Computed values

reaction ring-C6* → chain-C6* on Si-terminated tetragonal MoSi2(112), chain-C6: a chain of bare carbon atoms, ring-C6: a ring of bare carbon atoms / RPBE//rev-vdW-DF2 (remark: not checked against measurements; a pose that displaces a surface atom is lower) / energy change of the surface reaction, each species adsorbed on its own -1.98 eV
the reaction MoCl3* → MoCl2* + Cl* on Mo(111) / rev-vdW-DF2 (remark: this method puts whole depositions too far uphill) / energy change of the surface reaction, each species adsorbed on its own -0.18 eV
bare Co(0001), reaction EtOH → C2H5O* + H* (by C-H scission; EtOH = ethanol), 0.84 nm² cell / rev-vdW-DF2//r2SCAN+rVV10 (remark: not checked against measurements) / reaction energy to the adsorbed products, relative to the separated reactants -0.47 eV
rearrangement of Ti(NH2)F2* into Ti(HF)(NH)F* on the N/Ti termination of TiN(100) / r2SCAN+rVV10//rev-vdW-DF2 (remark: this method puts whole depositions too far uphill) / energy change of the surface reaction, each species adsorbed on its own 2.33 eV